Simulation summary

Q: What does PBE give for LiLa2BiO6 (space group P21/c)?
A: The cell volume per atom is 14.2 Å^3/atom.

Q: What does r²SCAN give for RbLuHgF6 (space group P-6, hexagonal)?
A: The cell volume per atom is 13.7 Å^3/atom.

Task: estimate the r²SCAN+U result for K2ZnMn2O7 (space group P-421m, tetragonal).
Answer: density 3.17 g/cm3 and energy above the convex hull of competing phases 104 meV per atom

Q: What does PBE give for ThCo4P3 (space group P4/mmm, tetragonal)?
A: The heat of formation is -0.83 eV atom⁻¹.

Q: What does PBE give for Mg2MnN3 (space group Cmc21, orthorhombic)?
A: The cell volume per atom is 12.0 Å^3/atom.

Q: What does r²SCAN+U give for CoReO4 (space group Cmmm)?
A: The computed minimum direct energy gap is 1.40 eV.

Q: What does PBEsol give for mercury(II) orthoborate (space group C2/m, monoclinic)?
A: The heat of formation is -1.22 eV atom⁻¹.

Task: estimate the r²SCAN+rVV10 result for RbScF4 (space group Cmcm, orthorhombic).
Answer: density 3.29 g/cm3, energy above the convex hull of competing phases 21 meV per atom and cohesive energy E_c 5.35 eV atom⁻¹

Q: What does r²SCAN give for Cs2BeCo2Se4 (space group P42/nnm, tetragonal)?
A: The cell volume per atom is 27.1 Å^3/atom.

Q: What does r²SCAN+U give for CsCr2F6 (space group Imma, orthorhombic) (remark: the magnetic order is undecided)?
A: The largest local moment is 3.08 μ_B, the saturation magnetic polarisation J_s is 0.56 T and the energy gain of the FM state over the most stable alternative spin configuration is 3 meV per magnetic atom.

Task: estimate the HSE06 result for BaGa2Se4 (space group I422, tetragonal).
Answer: computed minimum direct energy gap 3.13 eV

Q: What does PBEsol+U+V (U and V by linear response) give for CoV2O4 (space group I41/amd) (element: V)?
A: The E_g (PBEsol+U+V) is 3.63 eV.